ZrPd2Cu in I4/mmm | HSE06 hybrid DFT (remark: doubtful: it includes the strain energy of another functional's geometry) | formation enthalpy -0.7 eV atom⁻¹
Pb4SSe2Te in Cmme | PET-MAD-S 1.6 (machine-learned potential) | formation enthalpy -0.6 eV atom⁻¹
Cr2FePt9 in P4/mmm | DFT (PBEsol) | formation enthalpy -0.2 eV atom⁻¹
Zr2Pd2InBi in I-42d | mBEEF | formation enthalpy -0.8 eV atom⁻¹
14H-SiC in P3m1 | MS-PBEl (remark: doubtful: it includes the strain energy of another functional's geometry) | formation enthalpy -0.3 eV atom⁻¹ [experiment: SiC (phase not stated): formation enthalpy = -65.3 kJ/mol (298 K, marked uncertain)]
Cs2Ag2ZrSe4 in C222 | GAM | formation enthalpy -0.8 eV atom⁻¹
ordered In0.625Ga0.375P in C2/m | optPBE-vdW (remark: doubtful: it includes the strain energy of another functional's geometry) | formation enthalpy 0.0 eV atom⁻¹
ZnSc2GeO6 in P4/mmm | MACE-MPA-0 (machine-learned potential) | formation enthalpy -2.0 eV atom⁻¹